{"formula": "Ga5P3Sb2", "sg": "R3m", "xc": "PET-MAD-S 1.6 (machine-learned potential)", "E_form [eV per atom]": -0.33}
{"formula": "Ca2MgB2O6", "sg": "C2/m", "xc": "r²SCAN+D3(BJ)-ATM", "E_form [eV per atom]": -3.09}
{"formula": "Ta4CuIrAl4", "sg": "Amm2", "xc": "PET-OMat-S (machine-learned potential)", "E_form [eV per atom]": -0.31}
{"formula": "NiS6F2", "sg": "C2/m", "xc": "r²SCAN+rVV10", "E_form [eV per atom]": -0.62}
{"formula": "ordered WGe0.5Si1.5", "sg": "P4mm", "xc": "LDA", "E_form [eV per atom]": -0.32}
{"formula": "GaBNSb", "sg": "Pmc21", "xc": "r²SCAN+SOC", "E_form [eV per atom]": -0.03}
{"formula": "Li2SnO3 (lithium metastannate)", "sg": "Cmmm", "xc": "WC", "E_form [eV per atom]": -1.94}
{"formula": "LaZn2Ga3", "sg": "P6/mmm", "xc": "OFR2", "E_form [eV per atom]": -0.35}